Calculated properties

compound, space group, system, functional, result
Rh₃Ni₂V₄, "C2/m, monoclinic", -, DFT-r2SCAN, (ρλ)_max (worst transport axis) 21.4 ×10⁻¹⁶ Ω m²
Fr3OsF7, P4/mbm, 189Os Mössbauer spectrum, DFT-r2SCAN, Os Mössbauer isomer shift with respect to the ¹⁸⁹Ir source 1.48 mm/s
Ag₅SrBa₄, "P4/mmm, tetragonal", -, DFT-r2SCAN, electronic density of states at the Fermi level N(EF) 0.89 per eV per atom
MgCd2F6, P42/mnm, -, DFT-r2SCAN, effective mass of conduction electrons within the a–b plane 0.52 m_e; electron effective mass along c 0.48 m_e